First-principles data

Compound	System	Method	Remark	Computed mean energy of the lowest majority-spin Mo d level in the gap (above the valence band edge) [eV]	Computed bottom of the lowest majority-spin Mo d level in the gap (above the valence band edge) [eV]	Computed top of the lowest majority-spin Mo d level in the gap (above the valence band edge) [eV]	Filling of the lowest majority-spin Mo d level in the gap [%]	Share on Mo of the lowest majority-spin Mo d level in the gap [%]
monoclinic β-Ga2O3 (C2/m) with 1.67% of the Ga atoms replaced by Mo (6.3×10²⁰ cm⁻³)	periodic array of neutral dopants, site beside 6 O, at the undoped r2SCAN lattice, no spin-orbit coupling	LAK on r2SCAN geometries	not checked against measurements	2.19	2.19	2.19	100	82